First-principles data

Task: estimate the hybrid DFT (HSE06) result for an adatom of Au on free-standing monolayer 1T-PtSe2.
Answer: q at EF = E_VBM + Eg/2 0.00 e, highest stable charge state 1 e and lowest accessible stable charge state q -1 e